{"formula": "H loss from SiH3CH3* to form SiH2CH3* and H* on the Si-terminated (112) facet of tetragonal-phase MoSi2 already carrying 16.9 Si adatoms per nm²", "case": "cell cross-section 1.24 nm^2", "xc": "r2SCAN+rVV10//rev-vdW-DF2", "remark": "the same calculation in rev-vdW-DF2 missed its lab check on clean surfaces' barriers; the surface itself rearranges; the layer rearranges into a lower form than its reference; the layer has a lower arrangement that the search missed; counts from the reactant's rearranged layer", "activation barrier from the adsorbed reactant [eV]": 0.39}
{"formula": "the reaction CH3CCH* → CH2CCH* + H* on Rh(100)", "xc": "optB88-vdW//rev-vdW-DF2", "remark": "the same calculation in rev-vdW-DF2 missed its lab check", "activation barrier from the adsorbed reactant [eV]": 0.63, "energy of the transition state relative to the gas-phase reactant [eV]": -2.54}
{"formula": "beta-trisilicon tetranitride", "case": "aluminum–aluminum defect pair (Al_Si–Al_Si), charge -1, spin 1/2, about Cs symmetry, nucleus: Si with 4 N at 1.72 to 1.73 Å, 1.73 Å from the atom with the most spin", "xc": "DD-PBE0 on HSE06 geometries", "net spin on the atom (in its Voronoi cell) [electrons]": 0.006}
{"formula": "(0001)-oriented α-Al2O3 with a bare surface", "case": "band of the C-H stretch of CH3 bonded to N (the higher in wavenumber of 2 such; 2 modes per cell) at the reacting site after the step SiMe2(NMe2)2 → SiMe2(NMe2)* + NMe2*, supercell cross-section 1.4 nm²", "xc": "r2SCAN+rVV10", "remark": "such values missed their lab check in r2SCAN+rVV10; other bonds also changed, which the equation doesn't show; the product may have lower forms", "harmonic wavenumber of the band's lowest mode [cm-1]": 3046, "harmonic wavenumber of the band's highest mode [cm-1]": 3052}